Simulation summary

1. amorphous InGaZnO4 (cooled at 270 K/ps), Ga atom (bonded to 4 O at 1.82 to 1.89 Å) (the lower in coupling of 2 such), defect-free, quenched sample 8: r²SCAN with semicore states (remark: such values missed their lab check; a learned potential made the glass) NQCC C_Q for Ga-71 13.3 MHz